Sb<sub>2</sub>Te<sub>3</sub> in P6<sub>3</sub>mc by r2SCAN+rVV10 → ρ 6.29 g/cm^3, E<sub>hull</sub> (compound itself excluded from the hull) -35 meV/atom, E<sub>coh</sub> 2.75 eV per atom [expt.: Sb2Te3 (R-3m): cohesive energy 2.53 eV per atom (heats of formation); Sb2Te3 (rhombohedral, R-3m): density 6.52 g/cm³ (298 K)]
RuTa<sub>2</sub>KTe<sub>3</sub> in P2<sub>1</sub>/m by vdW-DF3-opt2 → cell volume per atom 26.4 Å^3/atom
W<sub>6</sub>Cs<sub>2</sub>Br<sub>3</sub>Cl<sub>11</sub> in P31c by DFT-r2SCAN → ρ 5.08 g/cm^3, E<sub>hull</sub> (compound itself excluded from the hull) 11 meV/atom, E<sub>coh</sub> 4.20 eV per atom
Nb<sub>4</sub>Li<sub>2</sub>O<sub>11</sub> in R3c, gap: HSE06, wavelength: 589, thickness: 500 by DFT-r2SCAN → calculated Kane energy at the minimum direct band gap 0.16 eV
chalcopyrite GaLiTe<sub>2</sub>, gap: own, wavelength: 248, period: 100, width: 30, height: 150 by Meep, on r2SCAN+rVV10 → wire-grid PER at 248 nm 44.0 dB, wire-grid transmission for the passed polarisation at 248 nm 41 %
Sc<sub>4</sub>Mg<sub>3</sub>O<sub>8</sub> in R-3m by DFT-r2SCAN (remark: the magnetic order is undecided) → largest atomic magnetic moment 0.25 μB, μ<sub>0M</sub> 0.00 T, magnitude of the spin polarization at the Fermi level 0.00 %, energy gain of the FM state over the most stable alternative spin configuration -2 meV per magnetic atom
GaTlO<sub>2</sub> in C2 by DFT-HSE06 → calculated minimum direct band gap 3.30 eV
ScW4C5 in P63/mmc by DFT-r2SCAN → cell volume per atom 10.6 Å^3/atom
PbAs<sub>2</sub>Te<sub>4</sub> in C2/c, (11-1)-oriented surface by r2SCAN+rVV10 → IP 5.03 eV
GaGe in F-43m by DFT-r2SCAN → calculated band gap 0.00 eV
AlV3O6F2 in Pmmn by DFT-HSE06 (remark: without scattering by spins, k-mesh untested) → κ<sub>ph</sub>(300 K) along a from HSE06 Boltzmann transport calculations 24.44 W m-1 K-1, HSE06-BTE κ<sub>l</sub> ∥ b at room temperature 32.54 W m-1 K-1, phonon thermal conductivity along c at room temperature from Boltzmann transport calculations with the HSE06 hybrid functional 5.23 W m-1 K-1, average isotopically pure lattice thermal conductivity at room temperature (BTE, HSE06) 20.80 W m-1 K-1, HSE06 BTE lattice thermal conductivity κ<sub>L</sub> in the best-conducting direction at room temperature 32.54 W m-1 K-1
Tc<sub>5</sub>Si<sub>3</sub> in I4/mcm by DFT-r2SCAN → elastic shear modulus 113 GPa, E 298 GPa
Ta<sub>2</sub>Au<sub>3</sub>Cu<sub>3</sub>Te<sub>8</sub> in R3m, temperature: 600, bands: hse06, carriers: holes, doping: 19 by strained cells' levels (r2SCAN, without spin-orbit coupling) → valence-band deformation potential 1.6 eV
Mo<sub>2</sub>Ti<sub>2</sub>C<sub>3</sub> in C2/m by DFT-r2SCAN → magnetization M 0.00 μB per atom
In<sub>2</sub>KSb<sub>2</sub> in R-3m, spin-orbit: if heavy by Ziman's formula (on r2SCAN's electron-phonon coupling, with PBEsol's spin-orbit correction) → r2SCAN phonon-limited temperature coefficient of resistivity α at room temperature with any correction for spin-orbit coupling 0.344 % per K
Li2ZnTe2 in Fdd2, carriers: both by HSE06 with spin-orbit coupling where it matters, averaged at 300 K, over all directions → direction-averaged hole mass from HSE06 0.63 m₀